Simulation summary

crystal; space group; case; functional; remark; result
trigonal MgHf2Ni4Al; No. 164; -; SevenNet-l3i5 (machine-learned potential); -; lowest optical phonon at the zone centre (negative if imaginary) 78.37 cm⁻¹
tetragonal Sc2Ti2Ni7Pd5; No. 121; -; MACE-MPA-0 (machine-learned potential); -; "shear modulus (Hill average) 72.61 GPa; Young's modulus (Hill average) 189.3 GPa; highest zone-centre vibration of the computed cell 249.5 cm⁻¹; energy of mixing from ScTiPd6 and ScTiNi6 in the P4/mmm structure 56.58 meV/atom; Poisson's ratio (Hill average) 0.303; longitudinal speed of sound in a polycrystal 5.500 km/s"
tetragonal Ta4NiP; No. 124; (101) face, 5.7 Å film; DFT-r2SCAN; -; "mean distance to the nearest neighbour 2.494 Å; distance between the film's outermost nuclei 4.431 Å; shortest distance between two atoms 2.384 Å"
hexagonal TiCrAlC; No. 187; -; DFT-PBEsol; -; "elastic constant C33 310.6 GPa; elastic constant C44 132.3 GPa; Poisson's ratio (Hill average) 0.205; longitudinal speed of sound in a polycrystal 8.403 km/s; transverse speed of sound in a polycrystal 5.119 km/s; elastic Debye temperature 733.8 K"
Ga2PSb; P3m1; -; DFT-r2SCAN; -; "lattice constant a 4.087 Å; lattice constant c 13.49 Å; density 4.971 g/cm³; mean distance to the nearest neighbour 2.458 Å; shortest distance between two atoms 2.363 Å"
tetragonal Ni9Ge2As; No. 123; bismuth substituting for germanium (Bi(Ge)), 1 in 8; DFT-HSE06; -; substitution energy 1.96 eV
cubic IrPtSi; No. 216; -; DFT (LDA); -; calculated band gap 0.00 eV
Ag2RuBr6; R-3; sheet, 2 layers; PBEsol+DMFT; -; "largest lasting moment of a d shell in the paramagnet 1.780 μB; largest instantaneous moment of a d shell 2.173 μB"
rhombohedral Ti3CoS6; No. 148; neutral missing titanium atom (v(Ti)) (site 1 of 2), 30-atom cell; PBEsol+DMFT; doubtful: the result may owe much to the strain of another method's geometry; "largest lasting moment of a d shell in the paramagnet 1.285 μB; largest instantaneous moment of a d shell 1.726 μB"
Sc3Se; -; slab cut parallel to the (001) plane, about 8 Å thick; DFT (LDA); -; density of states within about 0.2 eV of the Fermi level 1.281 states/eV per atom
tetragonal TiRh4Al5; No. 123; neutral missing aluminum atom (v(Al)) (site 2 of 3), 40-atom cell, from the pure elements; DFT-PBEsol; -; formation energy 2.71 eV
tetragonal TiTaC2; No. 99; tungsten substituting for tantalum (W(Ta)) (site 1 of 3), 1 in 12; DFT-PBEsol; -; substitution energy 1.44 eV